cubic Mg2AgCd (Fm-3m), at 8 GPa; GGA-PBEsol (remark: without LO-TO splitting); highest optical phonon frequency at Γ: 268 cm-1
InAl2P3 (P3m1), on the lattice of InAl2As3; HSE06@PBE; theoretical electronic band gap: 1.98 eV
tetragonal ZrNbN2 (P4/mmm), -3.6% biaxial strain in the (110) plane, other dimensions held; GGA-PBEsol; mean density of states in a window of roughly ±0.2 eV centred on EF: 0.397 states/eV per atom; average electron speed at the Fermi level: 8.852 10⁵ m/s
monoclinic Pb3CdSe4 (C2/m), +3% biaxial strain in the (100) plane; r²SCAN; volume per atom: 28.6 Å^3/atom
tetragonal ordered Hf0.25Zr0.75S2 (I-42m); HSE06@PBE; theoretical electronic band gap: 2.05 eV
monoclinic ordered Cd0.5Zn0.5S (Pm); GGA-PBEsol; volume per atom: 21.9 Å^3/atom
monoclinic Hf2TaNbC4 (C2/m); PET-OMat-S (machine-learned potential); softest optical mode frequency at q = 0 (negative if unstable): 119.4 cm-1
trigonal SnGe7Si4 (P3m1), +1% biaxial strain in the (0001) plane; LDA; strain energy per atom: 2.398 meV atom⁻¹; ⟨σ∥⟩ (tension positive): 1.786 GPa